Calculated properties

PBEsol run on H in fcc Rh: grain-boundary diffusion, Σ9 (114)[1-10] symmetric tilt (remark: the same calculation in r2SCAN missed its lab check) finished: H interstitial migration barrier along [1-10] = 0.21 eV, H interstitial migration barrier along [22-1] = 0.71 eV
PBEsol run on interfacial diffusion of H at the Ir(111)/TaN(0001) coincidence interface with N-terminated WC-type TaN, periodic interface cell with 16:13 surface cells, 13.9° between the lattices, TaN strain 2.7% × 2.7% (remark: the same calculation in r2SCAN missed its lab check; an idealized interface) finished: H interstitial migration barrier along [-101] = 0.91 eV, H interstitial migration barrier along [1-21] = 0.91 eV